| crystal | space group | case | functional | result |
|---|---|---|---|---|
| LaCuSn | P63/mmc | r2SCAN structure | DFT-HSE06 | (ρ₀λ)_a, constant mean free path 47.3 ×10⁻¹⁶ Ω m²; c-axis ρ₀λ figure of merit in the constant-mean-free-path approximation 103 ×10⁻¹⁶ Ω m²; ρλ (constant λ, from direction-averaged σ) 57.7 ×10⁻¹⁶ Ω m² |
| non-polar orthorhombic (Pbcn) HfO2 with Nb on 3.12% of the cation sites and N on 1.56% of the anion sites | - | stress-free, one quasi-random Hf31NbO63N cell | r²SCAN+rVV10 | N effective coordination number 2.3; average bond length of N 1.965 Å |